[HSE06] 4H-SiC (P63mc), Os on Si's site, 4H polytype, charge -1, spin 1/2, on the hexagonal site of Si, about Cs symmetry, nucleus: C with 4 Si at 1.88 to 1.90 Å, 4.77 Å from the atom with the most spin, mean of 2 alike: ¹³C Fermi contact term a = 26.0 MHz, ¹³C anisotropic hyperfine parameter b (A∥ = a + 2b) = 1.31 MHz, Voronoi spin population of the atom = 0.017 electrons, atomic s spin population ρs (PAW sphere) = 0.004 electrons, p-orbital spin population in the atom's PAW sphere = 0.007 electrons
[DD-PBE0 on HSE06 geometries] C (Fd-3m), Zn on C's site, charge 0, spin 1, about C2v symmetry, nucleus: C with 4 C at 1.54 to 1.55 Å, 2.53 Å from the atom with the most spin, mean of 2 alike: ¹³C Fermi contact term a = 3.07 MHz, ¹³C anisotropic hyperfine parameter b (A∥ = a + 2b) = -0.53 MHz, Voronoi spin population of the atom = 0.011 electrons